Relaxed structures from a DFT study of Sc on Al's site in Al7BN8 (Cm)

They can include metastable forms and reference structures, such as a clean host or a free molecule. Learned potentials proposed many of the starting structures, and made any amorphous part.

A periodic cell (Al41B6N48Sc, charge -3, atomic moments summing to 0.4 μB), relaxed in r2SCAN with forces of up to 0.34 eV/Å left:
96
Lattice="9.7657 0 0.0055 4.8829 -9.1373 0.0027 -0.0177 0 -10.5579" pbc="T T T"
Al 9.746 0.001 -10.55
Al 9.736 -6.057 -10.536
Al 4.898 -3.065 -10.539
N 8.012 -3.07 -10.502
Al 9.882 -3.039 -10.522
Al 5.027 -0.035 -10.542
Al 12.256 -7.586 -9.666
Al 2.505 -4.602 -9.669
N 5.397 -7.635 -9.634
N 10.351 -7.611 -9.646
Sc 7.498 -7.518 -9.56
N 5.525 -4.56 -9.634
Al 7.46 -4.647 -9.562
N 10.408 -4.562 -9.643
N 5.505 -1.566 -9.611
Al 7.38 -1.582 -9.604
Al 2.501 -1.51 -9.628
N 10.378 -1.491 -9.621
Al 4.997 -4.569 -7.854
Al 9.738 -4.624 -7.89
Al 4.96 -7.607 -7.838
Al 9.766 -7.562 -7.844
N 12.803 -7.484 -7.823
N 3.068 -4.702 -7.84
N 7.918 -1.566 -7.771
Al 9.83 -1.551 -7.835
N 3.028 -1.47 -7.776
Al 4.934 -1.49 -7.838
N 7.863 -4.21 -7.684
N 7.912 -7.94 -7.536
Al 7.476 -6.072 -7.134
N 10.419 -9.107 -6.985
Al 12.256 -9.081 -6.955
N 5.584 -6.09 -7.003
N 10.625 -6.082 -7.009
B 12.244 -6.09 -7.035
Al 2.489 -3.11 -6.978
N 10.41 -3.088 -7.002
N 5.677 -2.995 -6.987
B 7.337 -2.959 -6.956
N 0.796 -0.037 -6.981
B 2.458 -0.064 -6.912
N 12.772 -6.094 -5.52
N 7.871 -2.978 -5.359
Al 9.77 -9.129 -5.261
Al 4.892 -6.089 -5.284
N 8.037 -6.074 -5.309
Al 9.913 -6.086 -5.266
Al 9.771 -3.059 -5.277
Al 4.991 -3.031 -5.25
N 2.986 -0.076 -5.315
N 12.889 -9.096 -5.213
N 3.119 -3.093 -5.235
Al 0.114 -0.009 -5.241
N 5.515 -7.598 -4.372
Al 7.397 -7.584 -4.417
N 10.402 -7.627 -4.352
N 5.508 -4.575 -4.378
Al 7.386 -4.577 -4.431
N 10.409 -4.549 -4.353
Al 12.306 -7.551 -4.308
Al 2.543 -4.634 -4.321
Al 2.486 -1.606 -4.333
N 10.37 -1.56 -4.337
N 5.497 -1.494 -4.337
Al 7.379 -1.46 -4.327
Al 4.93 -7.599 -2.599
Al 9.859 -7.602 -2.574
N 7.943 -7.502 -2.587
N 7.938 -4.655 -2.619
Al 4.924 -4.574 -2.604
Al 9.859 -4.578 -2.581
Al 4.95 -1.545 -2.562
Al 9.836 -1.509 -2.559
N 3.028 -4.319 -2.458
N 3.037 -1.642 -2.514
N 7.928 -1.434 -2.489
N 12.796 -7.874 -2.445
N 5.709 -6.08 -1.77
Al 12.314 -6.094 -1.805
B 7.37 -6.039 -1.81
N 5.549 -9.12 -1.718
Al 7.397 -9.12 -1.723
N 10.456 -6.089 -1.716
N 5.55 -3.064 -1.713
Al 7.395 -3.088 -1.683
B 2.479 -3.02 -1.695
N 10.583 -3.027 -1.716
N 5.712 -0.024 -1.734
B 7.355 -0.046 -1.695
N 7.907 -5.958 -0.389
N 3.012 -3.043 -0.102
N 7.862 -0.042 -0.095
Al 5.021 -6.083 0.001
N 12.902 -6.092 -0.023
N 3.2 -0.105 -0.038

A periodic cell (Al41B6N48Sc), relaxed in r2SCAN with forces of up to 0.28 eV/Å left:
96
Lattice="9.7657 0 0.0055 4.8829 -9.1373 0.0027 -0.0177 0 -10.5579" pbc="T T T"
N 8.019 -9.129 -10.528
Al 9.893 -9.127 -10.532
N 12.899 -6.085 -10.533
Al 4.865 -3.034 -10.541
N 8.011 -3.025 -10.529
Al 9.885 -3.041 -10.517
N 5.538 -7.633 -9.802
Al 7.409 -7.559 -9.743
N 10.395 -7.578 -9.667
Al 12.261 -7.577 -9.641
Al 2.481 -4.609 -9.642
N 10.363 -4.595 -9.628
N 5.494 -4.537 -9.635
Al 7.378 -4.525 -9.648
Al 2.485 -1.468 -9.622
N 5.476 -1.536 -9.62
Al 7.361 -1.541 -9.639
N 10.369 -1.485 -9.606
N 7.96 -7.362 -8.014
Al 9.794 -7.562 -7.899
Al 9.817 -4.578 -7.854
Al 4.955 -4.532 -7.856
Sc 5.131 -7.657 -7.826
N 12.752 -7.473 -7.786
N 3.043 -4.711 -7.806
N 7.911 -4.327 -7.795
N 7.897 -1.608 -7.791
Al 9.792 -1.618 -7.842
Al 4.955 -1.486 -7.841
N 3.029 -1.461 -7.731
N 10.375 -9.089 -7
Al 12.224 -9.105 -6.977
N 10.592 -6.079 -7.004
B 12.209 -6.099 -7.001
Al 7.415 -5.965 -6.995
Al 2.485 -3.137 -6.951
N 10.418 -3.097 -6.972
N 5.695 -2.998 -7.004
B 7.331 -3.016 -7.008
N 5.584 -5.937 -6.903
N 0.899 -0.261 -6.862
B 2.359 -0.46 -6.739
N 12.748 -6.105 -5.378
N 7.858 -3.039 -5.389
N 2.981 -0.095 -5.364
N 8.028 -6.092 -5.256
Al 9.902 -6.102 -5.255
Al 9.752 -3.074 -5.258
Al 4.884 -0.01 -5.274
Al 4.876 -6.068 -5.237
N 3.129 -3.079 -5.231
Al 5.01 -3.044 -5.248
Al 0.094 -0.055 -5.178
N 7.998 -0.007 -5.249
N 10.373 -7.652 -4.354
N 5.496 -7.608 -4.372
Al 7.377 -7.595 -4.39
Al 12.255 -7.649 -4.35
Al 7.376 -4.6 -4.365
Al 7.367 -1.501 -4.355
Al 2.492 -4.568 -4.343
N 5.497 -4.573 -4.331
N 10.384 -4.561 -4.342
Al 2.487 -1.625 -4.291
N 10.374 -1.598 -4.305
N 5.491 -1.5 -4.344
Al 4.973 -7.622 -2.579
Al 9.836 -7.608 -2.578
Al 9.842 -4.582 -2.571
Al 4.953 -4.538 -2.569
Al 4.963 -1.529 -2.561
N 12.817 -7.741 -2.516
N 7.925 -7.507 -2.549
N 7.928 -4.674 -2.539
N 3.04 -4.439 -2.502
N 3.047 -1.669 -2.484
Al 9.828 -1.538 -2.548
N 7.918 -1.399 -2.513
N 5.713 -6.069 -1.772
N 10.599 -9.134 -1.732
N 10.439 -6.095 -1.728
Al 12.276 -6.096 -1.697
B 7.35 -6.045 -1.742
B 2.46 -3.052 -1.691
N 10.595 -3.056 -1.707
N 5.546 -3.037 -1.696
Al 7.385 -3.044 -1.694
N 0.671 -0.018 -1.745
Al 2.51 -0.002 -1.701
B 7.345 -0.002 -1.712
N 7.885 -6.032 -0.215
N 2.982 -3.039 -0.085
N 7.875 -0.002 -0.124
Al 5.024 -6.065 -0.018
Al 9.777 -6.086 -0.015
Al 0.006 -0.01 -0.037

A periodic cell (Al41B6N48Sc, charge +2), relaxed in r2SCAN with forces of up to 0.39 eV/Å left:
96
Lattice="9.7657 0 0.0055 4.8829 -9.1373 0.0027 -0.0177 0 -10.5579" pbc="T T T"
Al 4.822 -6.094 -10.501
Al 4.833 -3.071 -10.535
N 7.991 -3.064 -10.549
Al 9.862 -3.036 -10.517
N 3.141 -0.022 -10.522
Al 12.213 -7.648 -9.849
N 10.264 -7.579 -9.68
Al 8.055 -7.55 -9.741
Al 7.336 -4.551 -9.657
Al 7.322 -1.608 -9.656
Al 2.441 -4.583 -9.619
N 5.439 -4.593 -9.605
N 10.348 -4.568 -9.608
N 5.458 -1.583 -9.614
Al 2.471 -1.476 -9.605
N 10.35 -1.485 -9.594
N 4.718 -7.737 -9.524
N 13.343 -7.909 -8.39
N 7.945 -7.351 -7.948
Al 9.794 -4.518 -7.863
Sc 5.716 -7.718 -7.788
Al 9.863 -7.523 -7.827
Al 4.95 -4.552 -7.813
N 7.912 -4.333 -7.815
N 7.899 -1.709 -7.815
Al 9.789 -1.614 -7.835
Al 5.007 -1.481 -7.832
N 3.012 -4.687 -7.735
N 3.082 -1.431 -7.717
N 10.527 -9.042 -7.055
Al 7.541 -0.012 -7.136
N 10.637 -6.01 -6.971
N 10.43 -3.084 -6.963
N 5.696 -3.011 -6.996
B 7.335 -3.02 -7.012
N 5.613 -5.944 -6.874
Al 7.446 -5.868 -6.924
Al 2.492 -3.052 -6.924
B 12.104 -5.669 -6.759
N 0.96 -0.343 -6.793
B 2.413 -0.508 -6.673
N 12.726 -6.018 -5.404
N 7.863 -3.044 -5.404
N 3.045 -0.074 -5.352
N 12.907 -9.1 -5.339
Al 4.955 0.001 -5.306
Al 4.882 -6.058 -5.231
N 8.04 -6.074 -5.217
Al 9.891 -6.068 -5.197
N 3.133 -3.034 -5.214
Al 5.017 -3.043 -5.237
Al 9.755 -3.041 -5.247
Al 0.104 -0.036 -5.16
N 5.496 -7.59 -4.354
Al 7.383 -7.588 -4.365
N 10.378 -7.635 -4.378
Al 12.248 -7.635 -4.399
N 5.508 -1.492 -4.369
Al 7.378 -1.483 -4.416
N 5.483 -4.578 -4.299
Al 7.361 -4.58 -4.337
Al 2.49 -4.481 -4.29
N 10.388 -4.524 -4.332
Al 2.488 -1.588 -4.265
N 10.375 -1.569 -4.279
N 12.797 -7.713 -2.576
Al 4.939 -7.623 -2.56
Al 9.81 -7.612 -2.606
Al 9.804 -4.556 -2.581
Al 4.933 -1.555 -2.596
N 7.896 -1.407 -2.571
N 7.896 -7.502 -2.517
N 7.893 -4.692 -2.52
Al 4.953 -4.558 -2.527
N 3.038 -4.409 -2.486
N 3.021 -1.658 -2.461
Al 9.813 -1.524 -2.536
N 10.41 -6.087 -1.785
Al 12.239 -6.073 -1.772
B 7.276 -0.09 -1.784
N 5.664 -0.013 -1.801
N 5.506 -9.135 -1.664
Al 7.351 -9.136 -1.673
N 5.672 -6.115 -1.658
B 7.33 -6.083 -1.717
N 10.573 -3.05 -1.697
B 2.441 -3.041 -1.68
N 5.525 -3.037 -1.683
Al 7.361 -3.047 -1.715
N 7.713 -0.109 -0.257
N 7.906 -6.041 -0.198
Al 9.849 -5.989 -0.076
N 2.96 -3.036 -0.059
N 12.745 -6.042 -0.021
Al 5.07 -0.085 -0.035
Al 9.599 -0.105 -0.02

A periodic cell (Al41B6N48Sc, charge +4), relaxed in r2SCAN with forces of up to 0.24 eV/Å left:
96
Lattice="9.7657 0 0.0055 4.8829 -9.1373 0.0027 -0.0177 0 -10.5579" pbc="T T T"
Al 4.828 -3.068 -10.54
N 8.002 -3.057 -10.544
Al 9.873 -3.028 -10.521
N 3.124 -0.015 -10.517
Al 12.108 -7.674 -9.95
Al 8.103 -7.541 -9.752
N 10.237 -7.579 -9.686
Al 7.35 -4.545 -9.661
Al 7.306 -1.615 -9.668
Al 2.449 -4.585 -9.61
N 5.446 -4.612 -9.602
N 10.358 -4.564 -9.607
N 5.448 -1.585 -9.611
Al 2.479 -1.473 -9.603
N 10.353 -1.429 -9.604
N 4.598 -7.81 -9.37
N 13.404 -7.967 -8.465
N 7.97 -7.309 -7.957
Al 9.803 -4.514 -7.86
N 7.93 -1.627 -7.853
Sc 5.871 -7.732 -7.772
Al 9.863 -7.51 -7.814
Al 4.952 -4.553 -7.809
N 7.914 -4.292 -7.813
Al 9.812 -1.609 -7.835
Al 4.988 -1.49 -7.831
N 3.02 -4.708 -7.732
N 3.077 -1.436 -7.712
N 10.486 -9.046 -7.042
N 10.644 -6.008 -6.97
N 10.438 -3.079 -6.97
N 5.707 -3.01 -6.994
B 7.317 -3.045 -6.967
Al 7.439 -0.077 -7.002
N 5.614 -5.967 -6.893
Al 7.459 -5.833 -6.913
Al 2.497 -3.061 -6.918
N 0.963 -0.335 -6.792
B 12.099 -5.661 -6.735
B 2.419 -0.533 -6.651
N 12.728 -6.027 -5.4
N 7.861 -3.034 -5.416
N 12.906 -9.104 -5.296
Al 9.761 -3.04 -5.253
N 3.035 -0.078 -5.343
Al 4.935 -0.001 -5.277
Al 4.884 -6.061 -5.236
N 8.041 -6.067 -5.218
Al 9.89 -6.067 -5.19
N 3.135 -3.041 -5.212
Al 5.012 -3.041 -5.23
Al 0.107 -0.034 -5.154
N 5.499 -7.587 -4.367
Al 7.383 -7.581 -4.362
N 10.373 -7.632 -4.373
Al 12.236 -7.631 -4.377
N 5.505 -1.496 -4.364
Al 7.37 -1.491 -4.386
N 5.49 -4.579 -4.315
Al 7.365 -4.58 -4.331
Al 2.489 -4.484 -4.284
N 10.389 -4.52 -4.335
Al 2.488 -1.598 -4.258
N 10.376 -1.571 -4.289
N 12.793 -7.728 -2.557
Al 4.937 -7.619 -2.591
Al 9.81 -7.607 -2.603
Al 9.813 -4.552 -2.582
Al 4.955 -4.545 -2.552
Al 4.932 -1.56 -2.594
Al 9.818 -1.53 -2.554
N 7.901 -1.408 -2.561
N 7.899 -7.49 -2.513
N 7.901 -4.692 -2.518
N 3.045 -4.413 -2.479
N 3.021 -1.66 -2.451
N 10.421 -6.083 -1.776
Al 12.244 -6.071 -1.777
B 7.269 -0.081 -1.807
N 5.658 -0.013 -1.8
N 5.509 -9.12 -1.688
Al 7.355 -9.128 -1.679
N 5.683 -6.115 -1.692
B 7.353 -6.08 -1.738
B 2.438 -3.032 -1.681
N 5.529 -3.043 -1.678
Al 7.367 -3.048 -1.711
N 10.578 -3.042 -1.697
N 7.704 -0.112 -0.264
N 7.899 -6.037 -0.201
Al 9.827 -5.961 -0.089
N 2.956 -3.043 -0.053
Al 5.035 -0.106 -0.051
Al 9.559 -0.149 -0.11
N 12.782 -6.082 0.003
Al 4.864 -6.016 -0.041

A periodic cell (Al41B6N48Sc, charge -2), relaxed in r2SCAN with forces of up to 0.37 eV/Å left:
96
Lattice="9.7657 0 0.0055 4.8829 -9.1373 0.0027 -0.0177 0 -10.5579" pbc="T T T"
N 12.896 -6.127 -10.523
Al 4.893 -3.03 -10.547
N 8.015 -3.012 -10.524
Al 9.89 -3.05 -10.527
N 3.162 -0.018 -10.547
Al 9.693 -0.012 -10.524
N 5.583 -7.623 -9.814
Al 7.423 -7.645 -9.672
Al 12.295 -7.691 -9.585
N 10.376 -7.599 -9.648
Al 2.492 -4.62 -9.641
N 10.373 -4.6 -9.635
N 5.486 -4.542 -9.639
Al 7.373 -4.52 -9.643
Al 2.505 -1.496 -9.637
N 5.526 -1.541 -9.643
N 10.403 -1.523 -9.644
Al 7.443 -1.448 -9.584
Sc 4.892 -7.722 -7.902
Al 9.877 -7.603 -7.852
Al 9.801 -4.528 -7.858
Al 4.999 -1.515 -7.863
Al 9.734 -1.489 -7.88
N 7.915 -7.749 -7.799
N 3.011 -4.62 -7.805
Al 4.925 -4.568 -7.849
N 7.902 -4.499 -7.809
N 3.087 -1.406 -7.801
N 12.59 -7.258 -7.71
N 7.847 -1.856 -7.715
Al 12.332 -9.136 -7.162
N 10.454 -9.133 -7.012
Al 7.378 -6.109 -6.971
N 10.504 -6.019 -6.982
B 12.15 -6.006 -6.984
N 5.672 -3.065 -7
B 7.312 -3.114 -6.989
Al 2.473 -3.007 -6.988
N 10.397 -3.021 -7.005
B 2.491 -0.064 -6.972
N 5.554 -6.006 -6.931
N 0.945 -0.157 -6.914
N 12.732 -6.04 -5.357
N 7.858 -3.094 -5.374
N 3.034 -0.01 -5.366
Al 9.805 -9.136 -5.298
Al 4.865 -6.072 -5.257
Al 4.995 -3.051 -5.261
Al 9.754 -3.048 -5.285
N 8.035 0 -5.335
N 8.004 -6.099 -5.229
Al 9.872 -6.073 -5.24
N 3.118 -3.038 -5.25
Al 0.141 -0.029 -5.245
N 5.502 -7.596 -4.361
Al 7.383 -7.598 -4.364
N 10.39 -7.63 -4.374
Al 12.273 -7.639 -4.429
Al 2.499 -1.552 -4.358
N 5.507 -1.503 -4.376
Al 7.389 -1.499 -4.433
N 5.486 -4.578 -4.329
Al 7.365 -4.608 -4.344
Al 2.485 -4.522 -4.345
N 10.372 -4.533 -4.336
N 10.386 -1.568 -4.333
N 12.81 -7.73 -2.589
Al 4.96 -7.636 -2.582
Al 9.843 -7.605 -2.599
Al 9.842 -4.578 -2.565
Al 4.954 -4.544 -2.568
Al 4.963 -1.534 -2.599
Al 9.835 -1.522 -2.572
N 7.923 -1.419 -2.594
N 7.926 -7.494 -2.519
N 7.928 -4.692 -2.505
N 3.041 -4.44 -2.502
N 3.047 -1.656 -2.52
N 5.716 -6.077 -1.766
N 5.693 0.001 -1.789
B 7.342 -0.006 -1.798
B 7.355 -6.08 -1.716
N 10.44 -6.099 -1.725
Al 12.282 -6.121 -1.699
B 2.47 -3.054 -1.704
N 10.597 -3.052 -1.724
N 5.553 -3.034 -1.714
Al 7.396 -3.022 -1.696
N 0.656 -0.016 -1.719
Al 2.497 -0.008 -1.693
N 7.833 -0.006 -0.32
N 7.901 -6.07 -0.137
N 3.008 -3.057 -0.122
Al 5.026 -6.079 -0.015
Al 9.797 -6.099 0.001
Al 5.06 -0.009 0

A periodic cell (Al41B6N48Sc, charge -1, atomic moments summing to 0.5 μB), relaxed in r2SCAN with forces of up to 0.26 eV/Å left:
96
Lattice="9.7657 0 0.0055 4.8829 -9.1373 0.0027 -0.0177 0 -10.5579" pbc="T T T"
N 8.031 -9.136 -10.527
Al 9.905 -9.129 -10.538
N 12.9 -6.083 -10.538
Al 9.889 -3.052 -10.519
Al 4.871 -3.036 -10.542
N 8.012 -3.03 -10.536
Al 9.73 -0.013 -10.529
N 5.567 -7.614 -9.828
Al 7.422 -7.566 -9.731
N 10.41 -7.584 -9.673
Al 12.285 -7.589 -9.629
Al 2.48 -4.607 -9.637
N 10.36 -4.603 -9.628
N 5.492 -4.536 -9.635
Al 7.375 -4.53 -9.645
Al 2.493 -1.475 -9.614
N 5.482 -1.539 -9.627
Al 7.375 -1.535 -9.635
N 10.393 -1.518 -9.622
N 7.989 -7.388 -8.01
Sc 5.051 -7.746 -7.873
Al 9.824 -7.554 -7.897
Al 9.795 -4.55 -7.853
Al 9.742 -1.524 -7.865
N 12.676 -7.366 -7.759
N 3.023 -4.674 -7.806
Al 4.935 -4.562 -7.85
N 7.892 -4.363 -7.795
N 7.841 -1.706 -7.77
Al 4.979 -1.496 -7.839
N 3.056 -1.448 -7.728
N 10.412 -9.092 -7.013
Al 12.287 -9.1 -7.041
B 12.176 -6.072 -7.006
Al 7.392 -6.005 -7.003
N 10.564 -6.042 -6.995
Al 2.463 -3.104 -6.96
N 5.67 -3.03 -7.002
B 7.307 -3.046 -7.014
N 10.391 -3.048 -6.996
N 5.561 -5.981 -6.918
N 0.95 -0.261 -6.828
B 2.394 -0.446 -6.73
N 12.738 -6.084 -5.358
N 7.851 -3.057 -5.387
Al 4.867 -6.078 -5.253
N 8.013 -6.1 -5.254
Al 9.886 -6.092 -5.256
Al 4.997 -3.054 -5.254
Al 9.746 -3.061 -5.273
N 3.015 -0.09 -5.346
Al 4.914 -0.009 -5.29
N 8.013 -0.007 -5.273
N 3.115 -3.07 -5.233
Al 0.108 -0.052 -5.176
N 5.498 -7.607 -4.357
Al 7.378 -7.601 -4.385
N 10.377 -7.646 -4.362
Al 12.26 -7.647 -4.373
Al 7.367 -4.605 -4.37
N 5.496 -1.506 -4.355
Al 7.373 -1.506 -4.38
Al 2.483 -4.558 -4.342
N 5.488 -4.581 -4.333
N 10.373 -4.55 -4.345
Al 2.487 -1.617 -4.29
N 10.374 -1.596 -4.296
Al 4.968 -7.632 -2.568
Al 9.834 -7.609 -2.587
Al 9.837 -4.581 -2.575
Al 4.949 -4.541 -2.573
Al 4.963 -1.533 -2.574
N 12.81 -7.744 -2.532
N 7.922 -7.51 -2.542
N 7.923 -4.679 -2.539
N 3.036 -4.44 -2.501
N 3.046 -1.668 -2.484
Al 9.824 -1.532 -2.54
N 7.913 -1.403 -2.535
N 5.712 -6.068 -1.775
N 5.705 0.001 -1.753
B 7.351 -6.051 -1.739
N 10.436 -6.096 -1.733
Al 12.273 -6.104 -1.7
B 2.462 -3.055 -1.688
N 10.593 -3.06 -1.712
N 5.545 -3.039 -1.702
Al 7.385 -3.041 -1.702
N 0.658 -0.02 -1.714
Al 2.499 -0.005 -1.689
B 7.338 -0.004 -1.73
N 7.892 -6.036 -0.214
N 7.853 -0.008 -0.174
N 2.991 -3.044 -0.094
Al 5.026 -6.061 -0.02
Al 9.784 -6.092 -0.012

A periodic cell (Al41B6N48Sc, charge +1, atomic moments summing to 0.7 μB), relaxed in r2SCAN:
96
Lattice="9.7657 0 0.0055 4.8829 -9.1373 0.0027 -0.0177 0 -10.5579" pbc="T T T"
Al 9.89 -9.132 -10.538
N 12.901 -6.08 -10.538
Al 4.862 -3.035 -10.543
N 8.01 -3.023 -10.532
Al 9.885 -3.043 -10.521
N 3.13 -0.001 -10.525
N 5.532 -7.632 -9.764
Al 7.384 -7.572 -9.8
N 10.391 -7.574 -9.683
Al 12.255 -7.574 -9.673
Al 7.375 -4.515 -9.655
Al 2.486 -4.604 -9.644
N 10.369 -4.594 -9.628
N 5.496 -4.536 -9.634
Al 2.474 -1.48 -9.62
N 5.47 -1.536 -9.617
Al 7.356 -1.541 -9.646
N 10.363 -1.487 -9.609
N 8.065 -7.245 -8.073
Al 9.939 -7.549 -7.896
Al 9.828 -4.562 -7.858
Al 4.958 -4.541 -7.858
Sc 5.016 -7.657 -7.818
N 12.69 -7.479 -7.799
N 3.048 -4.719 -7.804
N 7.922 -4.331 -7.807
N 7.897 -1.611 -7.793
Al 9.798 -1.613 -7.849
Al 4.953 -1.499 -7.84
N 3.027 -1.455 -7.721
N 10.362 -9.099 -6.998
Al 12.211 -9.125 -6.968
N 10.598 -6.052 -6.989
B 12.208 -6.091 -6.992
Al 7.395 -5.906 -6.954
N 10.421 -3.086 -6.972
N 5.698 -3.01 -7.004
B 7.327 -3.009 -6.997
N 5.58 -5.974 -6.918
Al 2.487 -3.147 -6.948
N 0.912 -0.228 -6.877
B 2.344 -0.515 -6.708
N 12.748 -6.106 -5.381
N 7.858 -3.046 -5.395
N 2.978 -0.1 -5.372
N 8.024 -6.104 -5.25
Al 9.754 -3.074 -5.258
Al 4.882 -0.018 -5.267
N 8.005 -0.008 -5.257
Al 4.877 -6.07 -5.233
Al 9.899 -6.099 -5.244
N 3.132 -3.08 -5.233
Al 5.013 -3.05 -5.244
Al 0.1 -0.051 -5.172
N 10.369 -7.656 -4.359
Al 12.253 -7.654 -4.351
N 5.495 -7.605 -4.367
Al 7.37 -7.602 -4.375
Al 7.378 -4.601 -4.353
Al 7.371 -1.503 -4.355
Al 2.492 -4.565 -4.338
N 5.502 -4.581 -4.331
N 10.382 -4.559 -4.341
Al 2.487 -1.636 -4.281
N 10.376 -1.596 -4.31
N 5.496 -1.504 -4.349
Al 4.968 -7.626 -2.574
Al 9.839 -7.608 -2.578
Al 9.846 -4.581 -2.57
Al 4.956 -4.539 -2.567
Al 4.97 -1.536 -2.565
N 12.814 -7.745 -2.517
N 7.924 -7.507 -2.537
N 7.93 -4.681 -2.529
N 3.044 -4.44 -2.501
N 3.053 -1.671 -2.482
Al 9.829 -1.536 -2.549
N 7.92 -1.397 -2.517
N 5.714 -6.075 -1.764
N 10.595 -9.136 -1.734
B 7.343 -6.052 -1.75
N 10.438 -6.095 -1.728
Al 12.274 -6.096 -1.703
B 2.459 -3.054 -1.692
N 10.596 -3.054 -1.709
N 5.55 -3.04 -1.693
Al 7.387 -3.041 -1.697
N 0.669 -0.016 -1.735
Al 2.507 -0.013 -1.706
B 7.34 -0.001 -1.723
N 7.887 -6.031 -0.198
N 2.981 -3.038 -0.086
N 7.869 -0.001 -0.123
Al 5.022 -6.064 -0.013
Al 9.781 -6.074 -0.021
Al 9.766 -0.011 -0.026

A periodic cell (Al41B6N48Sc, charge +3, atomic moments summing to 0.7 μB), relaxed in r2SCAN with forces of up to 0.24 eV/Å left:
96
Lattice="9.7657 0 0.0055 4.8829 -9.1373 0.0027 -0.0177 0 -10.5579" pbc="T T T"
Al 4.824 -6.078 -10.535
Al 4.832 -3.077 -10.535
N 7.99 -3.061 -10.543
Al 9.862 -3.026 -10.517
N 3.131 -0.021 -10.514
Al 12.137 -7.647 -9.934
N 10.232 -7.574 -9.693
Al 8.085 -7.546 -9.747
Al 7.339 -4.55 -9.657
Al 7.315 -1.611 -9.661
Al 2.439 -4.581 -9.618
N 5.438 -4.608 -9.606
N 10.349 -4.558 -9.606
N 5.453 -1.587 -9.612
Al 2.471 -1.481 -9.601
N 10.352 -1.463 -9.596
N 4.683 -7.728 -9.459
N 13.389 -7.924 -8.498
N 7.971 -7.321 -7.954
Al 9.795 -4.515 -7.861
Sc 5.847 -7.749 -7.815
Al 9.868 -7.51 -7.819
Al 4.961 -4.568 -7.811
N 7.912 -4.312 -7.812
N 7.913 -1.668 -7.829
Al 9.803 -1.619 -7.835
Al 4.995 -1.49 -7.831
N 3.02 -4.708 -7.73
N 3.078 -1.437 -7.707
N 10.501 -9.042 -7.048
N 10.645 -6.008 -6.969
N 10.434 -3.085 -6.962
N 5.698 -3.015 -6.998
B 7.33 -3.022 -7
Al 7.471 -0.064 -7.046
N 5.612 -5.993 -6.901
Al 7.454 -5.844 -6.917
Al 2.495 -3.064 -6.921
N 0.96 -0.342 -6.791
B 12.099 -5.659 -6.742
B 2.412 -0.533 -6.656
N 12.728 -6.024 -5.406
N 7.862 -3.034 -5.408
N 12.908 -9.098 -5.313
N 3.034 -0.082 -5.349
Al 4.938 -0.003 -5.289
Al 4.889 -6.066 -5.242
N 8.04 -6.074 -5.216
Al 9.889 -6.068 -5.192
N 3.135 -3.037 -5.213
Al 5.017 -3.046 -5.234
Al 9.757 -3.041 -5.246
Al 0.109 -0.034 -5.155
N 5.495 -7.589 -4.355
Al 7.379 -7.585 -4.36
N 10.374 -7.636 -4.375
Al 12.241 -7.63 -4.382
N 5.506 -1.494 -4.366
Al 7.374 -1.488 -4.396
N 5.485 -4.585 -4.31
Al 7.361 -4.58 -4.338
Al 2.49 -4.483 -4.287
N 10.389 -4.523 -4.332
Al 2.487 -1.596 -4.256
N 10.374 -1.569 -4.277
N 12.792 -7.72 -2.559
Al 4.938 -7.62 -2.568
Al 9.809 -7.611 -2.604
Al 9.804 -4.549 -2.582
Al 4.934 -1.558 -2.593
N 7.897 -1.405 -2.562
N 7.898 -7.497 -2.516
N 7.893 -4.69 -2.522
Al 4.956 -4.556 -2.538
N 3.042 -4.405 -2.487
N 3.021 -1.654 -2.453
Al 9.814 -1.521 -2.535
N 10.413 -6.082 -1.789
Al 12.238 -6.06 -1.782
B 7.278 -0.085 -1.792
N 5.665 -0.013 -1.796
N 5.508 -9.124 -1.663
Al 7.352 -9.128 -1.672
N 5.675 -6.115 -1.666
B 7.339 -6.079 -1.722
B 2.439 -3.035 -1.68
N 5.526 -3.042 -1.681
Al 7.361 -3.048 -1.711
N 10.573 -3.044 -1.695
N 7.722 -0.103 -0.251
N 7.906 -6.039 -0.198
Al 9.839 -5.956 -0.092
N 2.959 -3.038 -0.056
N 12.749 -6.048 -0.02
Al 5.048 -0.105 -0.043
Al 9.598 -0.109 -0.04
